Simulation summary

According to SevenNet-0 (machine-learned potential), tetragonal YScP2O8 (space group I-4m2, #119) has a Debye temperature from elastic constants of 582.0 K.
At the Stillinger-Weber (force field) level, cubic ZnCd3S4 (space group P-43m, #215) shows a Debye temperature from elastic constants of 331.1 K.
At the PET-OMat-S (machine-learned potential) level, monoclinic Pt3IrSi4 (space group Cm, #8) shows a Debye temperature from elastic constants of 347.1 K.
At the PET-OMat-S (machine-learned potential) level, monoclinic Si5C3SnGe (space group Cm, #8) shows a Debye temperature from elastic constants of 523.1 K.
At the DFT (r2SCAN) level, trigonal CdZn5S3O3 (space group P3m1, #156) shows a Debye temperature from elastic constants of 315.0 K.
According to PET-MAD-S 1.6 (machine-learned potential), tetragonal Sn3PbSeS3 (space group P4/mmm, #123) has a Debye temperature from elastic constants of 242.6 K.
According to PET-OMAD-S (machine-learned potential), trigonal Sn8Ge4Pb3Si (space group P3m1, #156) has a Debye temperature from elastic constants of 179.4 K.
According to DFT (PBEsol), cubic CsRbCd2Br6 (space group Fm-3m, #225) has a Debye temperature from elastic constants of 174.2 K.
According to DFT (r2SCAN), Cd4Se3S (space group P-43m) has a Debye temperature from elastic constants of 190.7 K.
At the Stillinger-Weber (force field) level, Cd5HgS3Se3 (space group Pm) shows a Debye temperature from elastic constants of 266.6 K.
At the MACE-MPA-0 (machine-learned potential) level, rhombohedral Bi3AsAl4O12 (space group R3m, #160) shows a Debye temperature from elastic constants of 333.2 K.
At the PET-OMat-S (machine-learned potential) level, tetragonal Al4PAs2Sb (space group P-42m, #111) shows a Debye temperature from elastic constants of 368.7 K.